Computed values

Q: What does harmonic transition-state theory on r²SCAN+rVV10//rev-vdW-DF2 give for the reaction SiHCl3* → SiCl3* + H* on Mo(110) (remark: the same calculation in rev-vdW-DF2 missed its lab check on barriers; it probably has a faster way to split; the saddle is mainly another motion than the bond's breaking)?
A: The log10(kf/s⁻¹) at 200 °C is 10.4, the log10(kf/s⁻¹) at 300 °C is 10.8, the log10(kf/s⁻¹) at 400 °C is 11.0, the log10 of the reverse rate constant in s⁻¹ at 300 °C, per site at unit coverages is -8.9 and the log10 of the reaction probability per incident gas molecule at 300 °C is -0.1.

Q: What does harmonic transition-state theory on RPBE//rev-vdW-DF2 give for the decomposition of chemisorbed or physisorbed CH3CH2CH2 to surface-bound CH3CHCH2 and H on Al/Sc-terminated Al3Sc(111)?
A: The log10(kf/s⁻¹) at 200 °C is 6.4, the log10(kf/s⁻¹) at 300 °C is 7.7, the log10(kf/s⁻¹) at 400 °C is 8.6 and the log10 of the reverse rate constant in s⁻¹ at 300 °C, per site at unit coverages is 9.6.

Task: estimate the harmonic transition-state theory on rev-vdW-DF2 result for the reaction Mo(NH2)Cl3* → Mo(HCl)(NH)Cl2* on Mo/N-terminated β-Mo2N(001) (remark: this method missed its lab check on barriers).
Answer: log10(kf/s⁻¹) at 200 °C -13.9, log10(kf/s⁻¹) at 300 °C -9.0, log10(kf/s⁻¹) at 400 °C -5.5 and decadic logarithm of the backward rate coefficient in s⁻¹ at 300 °C 8.8

Q: What does harmonic transition-state theory on RPBE//rev-vdW-DF2 give for the elementary step CHOH* + * → CH* + OH* on Si-terminated Mo3Si(110)?
A: The log10(kf/s⁻¹) at 200 °C is 9.6, the log10(kf/s⁻¹) at 300 °C is 10.3, the log10(kf/s⁻¹) at 400 °C is 10.8 and the log10 of the reverse rate constant in s⁻¹ at 300 °C, per site at unit coverages is -1.2.

Q: What does harmonic transition-state theory on rev-vdW-DF2 give for the elementary step AlBrCl* + * → AlCl* + Br* on Al3Ti(110) with Al termination (remark: this method missed its lab check on barriers)?
A: The log10(kf/s⁻¹) at 200 °C is 9.5, the log10(kf/s⁻¹) at 300 °C is 10.0, the log10(kf/s⁻¹) at 400 °C is 10.4 and the log10 of the reverse rate constant in s⁻¹ at 300 °C, per site at unit coverages is 12.3.

Q: What does harmonic transition-state theory on r²SCAN+rVV10//rev-vdW-DF2 give for the surface reaction TiCl3_ad → TiCl2_ad + Cl_ad on Si-precovered, Si-terminated C54-TiSi2(111) (13.2 Si_ad nm⁻²) (1.36 nm² surface supercell) (remark: the same calculation in rev-vdW-DF2 missed its lab check on clean surfaces' barriers; the search may have missed a lower arrangement of the layer)?
A: The log10(kf/s⁻¹) at 200 °C is 2.3, the log10(kf/s⁻¹) at 300 °C is 4.0 and the log10(kf/s⁻¹) at 400 °C is 5.2.

Task: estimate the harmonic transition-state theory on RPBE//rev-vdW-DF2 result for the surface reaction CO2* → CO* + O* on the Al-terminated γ-TiAl(110) surface.
Answer: log10(kf/s⁻¹) at 200 °C 12.7, log10(kf/s⁻¹) at 300 °C 12.8, log10(kf/s⁻¹) at 400 °C 12.9, log10 of the reverse rate constant in s⁻¹ at 300 °C, per site at unit coverages -0.6 and log10 of the reaction probability per incident gas molecule at 300 °C -1.9

Task: estimate the harmonic transition-state theory on RPBE//rev-vdW-DF2 result for the reaction CH* → C* + H* on Si-terminated TiSi(210) (axes b < c < a).
Answer: log10(kf/s⁻¹) at 200 °C -2.1, log10(kf/s⁻¹) at 300 °C 0.6 and log10(kf/s⁻¹) at 400 °C 2.4

Task: estimate the harmonic transition-state theory on RPBE//rev-vdW-DF2 result for the reaction cyclo[CCHCHCHCH]* → CHCHCHCHC* on Si-terminated tetragonal MoSi2(112) (remark: the barrier may be too low, as DFT didn't follow the whole path).
Answer: log10(kf/s⁻¹) at 200 °C 4.5, log10(kf/s⁻¹) at 300 °C 6.0 and log10(kf/s⁻¹) at 400 °C 7.0

Task: estimate the harmonic transition-state theory on r²SCAN+rVV10//rev-vdW-DF2 result for the elementary step CH2CH* + * → CH2C* + H* on Al3Ta(110) with Al termination (remark: the same calculation in rev-vdW-DF2 missed its lab check on barriers).
Answer: log10(kf/s⁻¹) at 200 °C 5.8, log10(kf/s⁻¹) at 300 °C 7.0, log10(kf/s⁻¹) at 400 °C 7.9 and log10 of the reverse rate constant in s⁻¹ at 300 °C, per site at unit coverages 10.1

Q: What does harmonic transition-state theory on r²SCAN+rVV10//rev-vdW-DF2 give for the reaction step from RuCl4* and BH2* to RuCl3* and BH2Cl* on the Ru(0001) facet (remark: the same calculation in rev-vdW-DF2 missed its lab check on barriers; further bonds break past the saddle)?
A: The log10 of the site-normalized forward rate constant in s⁻¹ at unit coverages, 200 °C is 7.9, the log10 of the site-normalized forward rate constant in s⁻¹ at unit coverages, 300 °C is 9.0, the log10 of the site-normalized forward rate constant in s⁻¹ at unit coverages, 400 °C is 9.6 and the log10 of the reverse rate constant in s⁻¹ at 300 °C, per site at unit coverages is 13.0.

Q: What does harmonic transition-state theory on RPBE//rev-vdW-DF2 give for Cl transfer from adsorbed SiH3Cl to the Ni/Si-terminated NiSi(010) surface (unit cell with b < a < c) to give SiH3* and Cl*?
A: The log10(kf/s⁻¹) at 200 °C is 8.8, the log10(kf/s⁻¹) at 300 °C is 9.4, the log10(kf/s⁻¹) at 400 °C is 9.9 and the log10 of the reaction probability per incident gas molecule at 300 °C is -5.5.